Computed values

When rhombohedral Sc$_2$AsS (R$\bar{3}$m, No. 166) is calculated with SevenNet-0 (machine-learned potential), the elastic constant C44 is 37.87 GPa, the Poisson's ratio (Hill average) is 0.318, the longitudinal speed of sound in a polycrystal is 5.311 km/s, the transverse speed of sound in a polycrystal is 2.744 km/s and the elastic Debye temperature is 340.7 K.

When tetragonal W-Rh compound WRh$_8$ (I4/mmm, No. 139) is calculated with MACE-MPA-0 (machine-learned potential), the elastic constant C44 is 185.7 GPa, the Poisson's ratio (Hill average) is 0.275, the longitudinal speed of sound in a polycrystal is 6.101 km/s, the transverse speed of sound in a polycrystal is 3.397 km/s and the elastic Debye temperature is 463.0 K.

We ran PET-MAD-S 1.6 (machine-learned potential) on Al4SbTe3 (I4/mmm) and found that its elastic constant C44 is 35.82 GPa, its highest zone-centre vibration of the computed cell is 213.5 cm⁻¹, its Poisson's ratio (Hill average) is 0.230, its longitudinal speed of sound in a polycrystal is 4.808 km/s, its transverse speed of sound in a polycrystal is 2.848 km/s and its elastic Debye temperature is 325.0 K.

When rhombohedral Pt-Ag-Cu compound Pt$_2$AgCu$_4$ (R3m, No. 160) is calculated with PET-MAD-S 1.6 (machine-learned potential), the elastic constant C44 is 49.96 GPa, the Poisson's ratio (Hill average) is 0.321, the longitudinal speed of sound in a polycrystal is 4.345 km/s, the transverse speed of sound in a polycrystal is 2.229 km/s and the elastic Debye temperature is 311.2 K.